With PW6B95-D3(BJ)//ωB97X-D3(BJ), we obtain for gas-phase abstraction from SiHCl3 by CF3 to form SiCl3 and CHF3 a reaction enthalpy at 298 K of -59.6 kJ/mol.
Calculations on the gas-phase reaction TeH(NHMe) → Te + MeNH2 with CCSD(T)//PBE0-D3(BJ) (remark: not checked against measurements; spin-orbit coupling is treated only roughly) yield a reaction enthalpy at 298 K of 50.1 kJ/mol.
Calculations on the gas-phase reaction WOI3 → WI3 + O with CCSD(T)//PBE0-D3(BJ) (remark: not checked against measurements) yield a reaction enthalpy at 298 K of 685.4 kJ/mol.
Calculations on the gas-phase reaction Ni(acac)2 → Ni(acac)(CH3) + CH3C(O)CHCO (acac: acetylacetonate) with ωB97M(2)//PBE0-D3(BJ) (remark: not checked against measurements; a ground state's spin is unsure) yield a reaction enthalpy at 298 K of 318.8 kJ/mol.
Calculations on the gas-phase reaction Al(CH3CH(CH3)O)Cl2 → Al(CH3)Cl2 + CH3CHO with ωB97M-V//PBE0-D3(BJ) (remark: not checked against measurements) yield a reaction enthalpy at 298 K of 156.6 kJ/mol.
Calculations on the gas-phase reaction Al(CH3CH(CH2)CH3)2I → Al(CH3CH(CH2)CH3)(CH3)I + CH3CHCH2 with rev-vdW-DF2//PBE0-D3(BJ) (remark: not checked against measurements) yield a reaction enthalpy at 298 K of 76.0 kJ/mol.
Calculations on the gas-phase reaction SiCl3OCH3 → SiCl3O + CH3 with optB88-vdW//PBE0-D3(BJ) (remark: not checked against measurements) yield a reaction enthalpy at 298 K of 392.8 kJ/mol.
With ωB97M(2)//PBE0-D3(BJ), we obtain for the gas-phase reaction WOF2 → WF2 + O (remark: not checked against measurements; spin-orbit coupling is treated only roughly; a ground state's spin is unsure) a reaction enthalpy at 298 K of 744.3 kJ/mol.
With CCSD(T)//ωB97X-D3(BJ), we obtain for the gas-phase ligand exchange TaBr5 + Zn(C2H5)2 → Ta(C2H5)Br4 + Zn(C2H5)Br (remark: not checked against measurements) a reaction enthalpy at 298 K of -56.5 kJ/mol.
Calculations on the gas-phase oxidative addition RhCp(CO) + Si2H6 → Rh(SiH3)2Cp(CO) with ωB97M-V//ωB97X-D3(BJ) (remark: this method missed its lab check on transition metals' reaction enthalpies) yield a reaction enthalpy at 298 K of -261.3 kJ/mol, a Gibbs energy of reaction at 100 °C and 1 bar of -195.3 kJ/mol, a Gibbs energy of reaction at 200 °C and 1 bar of -177.3 kJ/mol, a Gibbs energy of reaction at 300 °C and 1 bar of -159.3 kJ/mol and a Gibbs energy of reaction at 400 °C and 1 bar of -141.4 kJ/mol.
Calculations on the gas-phase reaction Ru(cymene) + Si(NH2)4 → RuH(NHSi(NH2)3)(cymene) (second reactant: a molecular model of an amino group; surface modeled: silicon nitride; cymene: p-cymene) with PBE0-D3(BJ)//ωB97X-D3(BJ) (ωB97X-V for some structures) (remark: not checked against measurements; the new group bends back onto the metal, which a surface may not allow) yield a reaction enthalpy at 298 K of -202.9 kJ/mol.
With ωB97M(2)//PBE0-D3(BJ), we obtain for the gas-phase reaction NbI5 + NH3 → NbI4(NH2) + HI (remark: not checked against measurements) a reaction enthalpy at 298 K of 36.7 kJ/mol.
Calculations on the vapor-phase ligand metathesis of HfF4 with Al(CH3)3 giving Hf(CH3)F3 and Al(CH3)2F with ωB97M-V//ωB97X-D3(BJ) (remark: not checked against measurements) yield a reaction enthalpy at 298 K of 11.1 kJ/mol, a Gibbs energy of reaction at 100 °C and 1 bar of 2.5 kJ/mol, a Gibbs energy of reaction at 200 °C and 1 bar of 0.0 kJ/mol, a Gibbs energy of reaction at 300 °C and 1 bar of -2.5 kJ/mol and a Gibbs energy of reaction at 400 °C and 1 bar of -5.0 kJ/mol.
With CCSD(T)//PBE0-D3(BJ), we obtain for the gas-phase reaction GaH2(tBu) → GaH + isobutane (remark: not checked against measurements) a reaction enthalpy at 298 K of 29.4 kJ/mol.
Calculations on the gas-phase reaction CH3CH(OH)CH2NCH2 → CH3CHCHNCH2 + H2O with ωB97M-V//PBE0-D3(BJ) (remark: not checked against measurements) yield a reaction enthalpy at 298 K of 43.4 kJ/mol.
With r²SCAN-D4//PBE0-D3(BJ), we obtain for the gas-phase reaction InH2(NMe2) → InH3 + MeN=CH2 (remark: not checked against measurements) a reaction enthalpy at 298 K of 118.5 kJ/mol.